First-principles data

| Crystal | Case | Theory | Remark | Free-surface segregation energy from an interstitial site in bulk W (negative if bound) (solute left where the cleavage finds it) [eV] |
|---|---|---|---|---|
| B impurity at the bcc-W Σ13(431)[-111] STGB | Γ = 1/1.02 atoms/nm² | DFT (r2SCAN) | not checked against measurements | -2.66 |